DFT results

ZrO2 in P42/nmc, interstitial Al / DD-RSH-CAM / distance from the Al atom to its nearest neighbour, O (charge +3) 1.83 Å / distance from the Al atom to its nearest neighbour, O (charge +1) 1.79 Å
ferroelectric lithium metaniobate, Al interstitial / DD-RSH-CAM (remark: the guest may have taken a host atom's site) / distance from the Al atom to its nearest neighbour, O (charge +3) 1.91 Å / distance from the Al atom to its nearest neighbour, O (charge +2) 1.91 Å / distance from the Al atom to its nearest neighbour, O (charge +1) 1.81 Å
ferroelectric lithium metatantalate, substitutional Al on the Ta site / DD-RSH-CAM (remark: this charge state isn't settled) / distance from the Al atom to its nearest neighbour, O (charge +1) 1.75 Å / displacement of the Al atom from the lattice site (charge +1) 0.52 Å / distance from the Al atom to its nearest neighbour, O (charge -2) 1.89 Å / displacement of the Al atom from the lattice site (charge -2) 0.03 Å
magnesium monoxide, Al interstitial / r²SCAN / distance from the Al atom to its nearest neighbour, O (charge +3) 1.71 Å / distance from the Al atom to its nearest neighbour, O (charge +1) 1.80 Å
zircon-type hafnium(IV) silicate, Al interstitial / DD-RSH-CAM (remark: the guest may have taken a host atom's site) / distance from the Al atom to its nearest neighbour, O (charge -1) 1.67 Å / distance from the Al atom to its nearest neighbour, O (charge -3) 1.70 Å
HfZrO4 in Cmmm, Al on Zr's site / DD-RSH-CAM / distance from the Al atom to its nearest neighbour, O (charge -1) 1.98 Å / displacement of the Al atom from the lattice site (charge -1) 0.02 Å